According to optB86b-vdW, an antiparallel bilayer made of CdCl2 lying on SnSe2, stacked midway between the AbC AcB and AbC BaC configurations (stacking listed bottom to top, anions in uppercase, layers strained to a common in-plane lattice constant) (remark: not checked against measurements; sensitive to the choice of valence shells) has an energy relative to AbC AcB stacking of 14.02 meV per unit cell and an interlayer spacing between the facing atomic planes of 3.193 Å. According to rev-vdW-DF2, an ordered monolayer of the carboxylic acid C7H6O2 (R-COOH → RCOO* + ½ H2, R = phenyl) on bare RuAl(110) (3.99 molecules per nm², 2 per cell) (remark: not checked against measurements; r2SCAN+rVV10's magnetism here may be an artefact) has a reaction energy per molecule (from the uncoated surface and the gas, negative if favourable) of -1.67 eV, a reaction energy per area (from the uncoated surface and the gas, negative if favourable) of -6.7 eV/nm² and a work function of the uncoated surface of 4.94 eV.